* monoclinic Pt3 S5 Se1 (Cm), atomically thin sheet, 2 layers: HSE06+D3 (remark: doubtful) electron affinity 4.22 eV